crystal, space group, functional, average distance from Al to its 3 nearest neighbors [Å], average distance from Ga to its 3 nearest neighbors [Å]
AlGaB3N2P3, Cm, DFT (LDA), 2.400, 1.959